First-principles data

tetragonal Hf5 Zn3 (No. 123), (110) surface, 11.3 Å slab / HSE06 (remark: doubtful: it includes the strain energy of another functional's geometry) / surface energy: 2.01 J/m²
monoclinic Ba1 Ca8 Sr4 (No. 12), (001) surface, 16.4 Å slab / r2SCAN / surface energy: 0.49 J/m²
monoclinic Ag1 Cd2 Ga1 Se4 (No. 8), (010) surface, 8.4 Å slab / HSE03 (remark: doubtful: it includes the strain energy of another functional's geometry) / surface energy: 0.21 J/m²
TiFe2Al5 (I4/mmm), (100) surface, 7.8 Å film / MACE-MPA-0 (machine-learned potential) / surface energy: 1.81 J/m²
tetragonal Al5 Co1 Cu3 (No. 119), (100) surface, 6.0 Å slab / HSE06 (remark: doubtful: it includes the strain energy of another functional's geometry) / surface energy: 1.07 J/m²
orthorhombic Co2 Ni4 Pt1 (No. 44), (010) surface, 7.0 Å slab / PBEsol / surface energy: 2.64 J/m²
tetragonal Cr1 Ni2 (No. 139), (001) surface, 10.7 Å slab / r2SCAN+rVV10 (remark: doubtful: it includes the strain energy of another functional's geometry) / surface energy: 2.79 J/m²
tetragonal Al4 Rh1 Ru3 (No. 123), (110) surface, 4.2 Å slab / r2SCAN / surface energy: 2.54 J/m²
KBS2 (R-3c), (11-20) surface, 7.8 Å film / r2SCAN / surface energy: 0.27 J/m²
monoclinic F2 O3 Sr4 (No. 12), (010) surface, 7.2 Å slab / r2SCAN / surface energy: 1.02 J/m²
cubic V (No. 227), (001) surface, 6.3 Å slab / TM (remark: doubtful: it includes the strain energy of another functional's geometry) / surface energy: 3.29 J/m² [measured: V (bcc, Im-3m): mean surface energy 2.5 J/m²]
cubic Rh1 Sb1 Y1 (No. 216), (110) surface, 9.1 Å slab / PET-OMat-S (machine-learned potential) / surface energy: 0.96 J/m²
HgZnTe2 (Pmn21), (100) surface, 4.4 Å film / r2SCAN / surface energy: 0.18 J/m²
tetragonal Pt8 W1 (No. 139), (001) surface, 3.9 Å slab / PBEsol / surface energy: 2.37 J/m²
hexagonal O8 U3 (No. 189), (101̄0) surface, 11.7 Å slab / LDA+U (remark: doubtful: it includes the strain energy of another functional's geometry) / surface energy: 0.58 J/m²
orthorhombic LaYO₃, (001) surface, 5.8 Å slab / HISS (remark: doubtful: it includes the strain energy of another functional's geometry) / surface energy: 1.27 J/m²